First-principles data

Rb4BP2 in R-3m by r2SCAN+rVV10 (remark: the magnetic order is undecided) -> largest site-resolved magnetic moment 0.04 μ_B, magnetization 0.04 T, magnitude of the spin polarization at the Fermi level 44 %
half-Heusler MnNiSb in #216 by r2SCAN -> formation energy from the elements -0.4 eV atom⁻¹
Ta₂₂TlGa₅SnC₁₆ in #156 by r2SCAN -> resistivity–mean free path product 27.7 10⁻¹⁶ Ω m², ρλ figure of merit along the optimum axis 19.3 10⁻¹⁶ Ω m², ρλ along the worst axis 204.6 10⁻¹⁶ Ω m², majority-minus-minority spin polarisation of the current 0.00 %
Hf2Sb in I4/mmm, (001) surface by PBEsol -> surface energy γ 1.4 J/m^2
BaCuN in #131 by r2SCAN+rVV10 -> magnetization M 0.0 Bohr magnetons per atom
Co₂Ni₃P₃ in #119 by r2SCAN -> K0 174 GPa
wurtzite magnesium selenide by r2SCAN -> ρ 3.27 g/cm³, energy relative to competing phases -730 meV atom⁻¹, cohesive energy 3.60 eV atom⁻¹; vs experiment: MgSe (cubic): density = 4.2 g/cm³; MgSe (phase not stated): cohesive energy = 662 kJ/mol (heats of formation)
Au₂In₃ in #194, hydrogen interstitial defect (Hᵢ) by r2SCAN (remark: in a cell of 30 atoms) -> binding energy (BE) of one additional H atom -0.78 eV, V(host + one H atom) − V(host) 7.3 Å3
thortveitite-type scandium digermanate in #12, neutral vacant oxygen site (VO) by r2SCAN -> net magnetic moment of the vacancy supercell relative to the pristine supercell 0.00 μ_B
LaRh₂Si₂ in #139 by r2SCAN -> magnetization M 0.0 Bohr magnetons per atom
Co₂HfGe in #225 by r2SCAN -> ρ 11.41 g/cm³, energy relative to competing phases 33 meV atom⁻¹, cohesive energy 5.37 eV atom⁻¹, DOS at the Fermi level 0.17 per eV per atom
TlHo₂(AsO₄)₃ in #70 by r2SCAN+rVV10 -> electron density-of-states effective mass 0.52 mₑ, hole density-of-states effective mass 5.20 mₑ, minimum energy separation to the next conduction band for states near the CBM 0.27 eV, minimum directional electron effective mass 0.48 mₑ, maximum directional electron effective mass 0.63 mₑ, magnitude of the exchange splitting of the conduction band edge 0.00 eV
Hf3Os2Pd2 in I4/mmm by r2SCAN -> K0 208 GPa
Fe₆CoGe in #123, (100) facet by r2SCAN -> surface energy γ 2.2 J/m^2
La₂BC in #11, (102̄) facet by r2SCAN -> surface energy γ 0.7 J/m^2
Cu2MgTiTe4 in P-42m by r2SCAN+rVV10 -> calculated direct gap Eg^dir 1.28 eV